Calculated properties

crystal & space group & system & functional & static relative permittivity \\
\hline
PdTl$_{2}$Cl$_{3}$Br & Amm2 & +0.8% uniaxial strain along [001] & DFT-r2SCAN & 12 \\